{"compound": "C6Ge3Si", "space_group": "Cm", "method": "GGA-PBEsol", "energy of mixing from Si2C3 and Ge2C3 in the Cm structure [meV/atom]": 6.455}